Computed values

* LaAl3(BO3)4 (R32): r2SCAN (remark: signs depend on the cell's orientation) piezoelectric coefficient e11 0.96 C/m2, piezoelectric coefficient e14 -0.31 C/m2